tetragonal MgMnSe2 in P-4m2, tetragonal (at p = 3 GPa) was studied in DFT (PBEsol), where its net magnetization equals 1.2 μB/atom.